DFT results

compound & system & theory & remark & result \\
\hline
amorphous Al$_{2}$O$_{3}$ with 7.2×10¹⁴ OH/cm² & reaction O-H* + MoO2(acac)2 → O-MoO2(acac)* + Hacac (MoO2(acac)2 = bis(acetylacetonato)dioxomolybdenum) at a full inhibitor layer of bis(dimethylamino)dimethylsilane (bound by SiMe2(NMe2)2 + H* → SiC4H12N* + C2H7N; 1.8 per nm²), A = 1.11 nm², P = 10 Pa & transition-state theory on rev-vdW-DF2//r²SCAN+rVV10 & not checked against measurements; a higher saddle may lie on the way; an unconfirmed saddle; crowded by its periodic images; one patch of a glass that a learned potential made; the slab has a lower form; with estimated vibrations & lg(r$_{net}$ / s⁻¹) per site, competing pathways excluded, T = 150 °C -8.7; lg(r$_{net}$ / s⁻¹) per site, competing pathways excluded, T = 250 °C -8.0; lg(r$_{net}$ / s⁻¹) per site, competing pathways excluded, T = 350 °C -7.4 \\
ruthenium (0001) surface with an ordered (2×2) oxygen adlayer in hcp hollows at 1/4 monolayer coverage & reaction MoO2Cl2 → MoO2Cl* + Cl* at a full inhibitor layer of aniline (bound by aniline → C6H6N* + ½ H2; 4.0 per nm²), less one molecule per cell,, simulation cell cross-section 1.76 nm² & optB88-vdW//r²SCAN+rVV10 & not checked against measurements & E(adsorbed products) − E(separated reactants) -2.44 eV \\
clean tungsten (110) surface & reaction HfCl4 → HfCl3* + Cl* at a full inhibitor layer of 3-hexyne (bound by hexyne → C6H9* + ½ H2; 3.4 per nm²), less one molecule per cell,, A = 1.48 nm², P = 10 Pa & transition-state theory on rev-vdW-DF2//r²SCAN+rVV10 & not checked against measurements; from a constrained structure, not a true saddle; the top may be a constrained point on the way into the layer; with estimated vibrations & Arrhenius E$_{a}$ of the reaction from the adsorbed state at 250 °C 0.21 eV; base-10 logarithm of the reverse rate coefficient in s⁻¹ at 250 °C -0.8 \\
hydroxylated wurtzite ZnO(0001), with 5.6 bridging OH per nm² & reaction O-H* + Hf(NMe2)4 → O-Hf(NMe2)3* + HNMe2 (Hf(NMe2)4 = tetrakis(dimethylamido)hafnium) at a full inhibitor layer of (dimethylamino)trimethylsilane (bound by SiMe3(NMe2) + H* → SiC3H9* + C2H7N; 2.8 per nm²), less one molecule per cell,, 1.44 nm² cell & r²SCAN+rVV10 & not checked against measurements; other bonds change too; the polar slab has an unscreened field & transition-state energy referenced to the reactants at infinite separation -1.33 eV; E$_{TS}$ − E$_{IS}$, with the adsorbed state as initial state (IS) 0.61 eV; ΔE$_{TS}$, inhibited minus uninhibited surface, each at its best site 1.69 eV; E(adsorbed products) − E(separated reactants) -1.69 eV; reaction energy to the fully separated products, referenced to the separated reactants -1.29 eV \\
amorphous MoO$_{3}$ slab with a surface OH density of 4.1 per nm², modeling the native oxide on molybdenum & H2O adsorbed on a full inhibitor layer of acetic acid (bound by AcOH + OH* → C2H3O2* + H2O; 4.1 per nm²), A = 1.46 nm², P = 10 Pa & transition-state theory on optB88-vdW//r²SCAN+rVV10 & r2SCAN+rVV10 missed its lab check on layers' densities and losses; one patch of a glass that a learned potential made & log₁₀ of the equilibrium fractional surface coverage of the undissociated molecule at 250 °C, reactions excluded -7.3 \\
bare NiSi(010), in the setting Pnma, whose b is the shortest axis & reaction C4H9S* → C4H9* + S* at a full inhibitor layer of butanethiol (bound by BuSH → C4H9S* + H*; 4.4 per nm²), 1.13 nm² cell & optB88-vdW//r²SCAN+rVV10 & r2SCAN+rVV10 missed its lab check on layers' densities and losses; the products may lie far above their lowest places; the slab has a lower form & reaction energy excluding product desorption 0.03 eV \\
amorphous HfO$_{2}$ with 6.7×10¹⁴ OH/cm² & reaction [C5H7O2]* + HfCl4 → Cl* + [C5H7O2]HfCl3* at a full inhibitor layer of acetylacetone (enol) (bound by Hacac + OH* → C5H7O2* + H2O; 3.3 per nm²), A = 1.19 nm², P = 10 Pa & transition-state theory on ωB97M-V//r²SCAN+rVV10 & not checked against measurements; from a constrained structure, not a true saddle; in the adsorbed product the ligand only bridges to the surface; one patch of a glass that a learned potential made; the product can fall back, so it assumes a further step that takes 1 s; the top may be a constrained point on the way into the layer; with estimated vibrations & lg(r$_{net}$ / s⁻¹) per site, competing pathways excluded, T = 250 °C 4.0; lg(r$_{net}$ / s⁻¹) per site, competing pathways excluded, T = 350 °C 1.8 \\
amorphous SiO$_{2}$ with 4.1×10¹⁴ OH/cm² & MoO2Cl2 adsorbed on a full inhibitor layer of (dimethylamino)dimethyl(3,3,3-trifluoropropyl)silane (bound by SiMe2(C2H4CF3)(NMe2) + H* → SiC5H10F3* + C2H7N; 2.1 per nm²), less one molecule per cell,, A = 1.45 nm², P = 10 Pa & transition-state theory on r²SCAN+rVV10 & not checked against measurements; one patch of a glass that a learned potential made; the slab has a lower form; with estimated vibrations & log₁₀ of the equilibrium fractional surface coverage of the undissociated molecule at 400 °C, reactions excluded -8.9 \\